| Formula | Symmetry | System | Functional | Si–Al nearest-neighbour bond length for charge +1 [angstrom] | Si off-site displacement, q = +1 [angstrom] | Si–Al nearest-neighbour bond length for charge 0 [angstrom] | Si off-site displacement, q = 0 [angstrom] | Si–Al nearest-neighbour bond length for charge -1 [angstrom] | Si off-site displacement, q = -1 [angstrom] |
|---|---|---|---|---|---|---|---|---|---|
| InAlP2 | P-4m2 | Si on P's site | DD-RSH-CAM | 2.44 | 0.22 | 2.43 | 0.12 | 2.41 | 0.02 |